First-principles data

Zr6CN5 [No. 10] by PBEsol => lattice parameter along the a axis 5.607 Å, unit-cell edge length b 3.233 Å, c-axis length 7.908 Å
lithium niobate-type TiFeO3, Mg substitutional on Fe, 1-in-8 replacement by PBE => lattice parameter along the a axis 5.110 Å, c-axis length 13.85 Å, doped-site bond distance d_avg, averaged over the 6 nearest neighbours 2.098 Å, lattice volume change on a per-atom basis 0.201 %
PtZnSi2 [P-3m1] by LDA => lattice parameter along the a axis 3.853 Å, c-axis length 4.972 Å, ρ_calc 8.225 g cm⁻³, mean nearest-neighbor separation 2.463 Å, mean Zn–neighbor distance (8 nearest neighbors) 2.612 Å
Hf2ZrTiO8 [No. 6] by PBEsol => lattice parameter along the a axis 5.323 Å, unit-cell edge length b 3.393 Å, c-axis length 7.571 Å
TlAlF4 (thallium tetrafluoroaluminate) [No. 140], O substitutional on F (1-fold site), 1-in-16 replacement by PBEsol => lattice parameter along the a axis 5.058 Å, c-axis length 12.69 Å, average nearest-neighbor distance at the doped site 1.863 Å, lattice volume change on a per-atom basis 0.296 %
Ba2TiRuO6 [No. 225], Zr substitutional on Ti, 1-in-4 replacement by PBEsol => lattice parameter along the a axis 7.991 Å, doped-site bond distance d_avg, averaged over the 6 nearest neighbours 2.051 Å, lattice volume change on a per-atom basis 2.067 %
SrCu2As2 [No. 164], S substitutional on As, 25% S substitution by r2SCAN => lattice parameter along the a axis 4.025 Å, c-axis length 7.179 Å, doped-site bond distance d_avg, averaged over the 4 nearest neighbours 2.455 Å, lattice volume change on a per-atom basis -2.331 %
CoSnCl6 [No. 146] by rev-vdW-DF2 => lattice parameter along the a axis 6.192 Å, c-axis length 17.34 Å, ρ_calc 3.378 g cm⁻³, mean nearest-neighbor separation 2.419 Å, average interlayer distance d 5.780 Å
Ti7WC4 [No. 160] by r2SCAN => lattice parameter along the a axis 6.050 Å, c-axis length 14.78 Å
Al2SeS, As substituting for S in a sheet, 1 in 8 by PBEsol => lattice parameter along the a axis 3.660 Å, unit-cell edge length b 6.332 Å, separation of the outermost nuclei along the surface normal 5.042 Å, doped-site bond distance d_avg, averaged over the 3 nearest neighbours 2.405 Å, ΔA_atom/A_atom 1.723 %
ZrTi3N4Cl4 [No. 35] by PBE+D3(BJ) => lattice parameter along the a axis 6.647 Å, unit-cell edge length b 7.953 Å, c-axis length 7.843 Å, ρ_calc 3.466 g cm⁻³, mean nearest-neighbor separation 2.163 Å, average interlayer distance d 7.843 Å
TaMo2S5Se [No. 8] by PBE+D3(BJ) => lattice parameter along the a axis 11.99 Å, unit-cell edge length b 3.235 Å, c-axis length 9.553 Å, ρ_calc 6.313 g cm⁻³, mean nearest-neighbor separation 2.422 Å, conventional-cell β 119.7 degrees
TaNbP2 [Cm], Hf substituting for Nb (site 1 of 3), 1 in 9 by r2SCAN => lattice parameter along the a axis 15.22 Å, unit-cell edge length b 3.332 Å, c-axis length 10.03 Å, doped-site bond distance d_avg, averaged over the 6 nearest neighbours 2.578 Å, lattice volume change on a per-atom basis 0.675 %
InSe (indium(II) selenide) [No. 58] by PBEsol => lattice parameter along the a axis 4.464 Å, unit-cell edge length b 11.06 Å, c-axis length 4.134 Å, ρ_calc 6.306 g cm⁻³, mean nearest-neighbor separation 2.646 Å, shortest interatomic distance d_min 2.646 Å; vs measured: InSe (rhombohedral, R3m): density = 5.53 g/cm³
SnGeSi8 [R3m] by PBE => lattice parameter along the a axis 3.964 Å, c-axis length 48.70 Å
WMo [Imma] by r2SCAN => lattice parameter along the a axis 3.161 Å, unit-cell edge length b 4.475 Å, c-axis length 8.951 Å, ρ_calc 14.68 g cm⁻³, mean nearest-neighbor separation 2.739 Å, shortest interatomic distance d_min 2.739 Å
Sn3S5Se [No. 156] by PBE+D3(BJ) => lattice parameter along the a axis 3.697 Å, c-axis length 17.61 Å
Hf2Mo2Se5Te3 [No. 156] by rev-vdW-DF2 => lattice parameter along the a axis 3.523 Å, c-axis length 27.00 Å
Hf2Ta3C5 [R-3m], O substituting for C (site 2 of 3), 20% O by r2SCAN => lattice parameter along the a axis 3.197 Å, c-axis length 39.30 Å, doped-site bond distance d_avg, averaged over the 6 nearest neighbours 2.351 Å, lattice volume change on a per-atom basis -0.074 %
ordered PbSe0.5Te0.5 [No. 166] by LDA => lattice parameter along the a axis 4.388 Å, c-axis length 21.46 Å, ρ_calc 8.644 g cm⁻³, mean nearest-neighbor separation 3.068 Å, shortest interatomic distance d_min 3.033 Å
TaB [Fm-3m] by PBE => lattice parameter along the a axis 4.595 Å, ρ_calc 13.12 g cm⁻³, mean nearest-neighbor separation 2.298 Å, shortest interatomic distance d_min 2.298 Å; vs measured: TaB (orthorhombic, Cmcm): density = 14.2 g/cm³ (298 K)
TaWSe4 [No. 164] by r²SCAN+D3(BJ) => lattice parameter along the a axis 3.374 Å, c-axis length 25.96 Å
In2Ga2AlN5 [No. 160] by LDA => lattice parameter along the a axis 3.059 Å, c-axis length 37.78 Å
Ba5Si3 [P4/ncc], As substituting for Si (next to 1 Si), 1 in 12 by r2SCAN => lattice parameter along the a axis 8.523 Å, c-axis length 16.51 Å, average nearest-neighbor distance at the doped site 2.513 Å, lattice volume change on a per-atom basis -0.208 %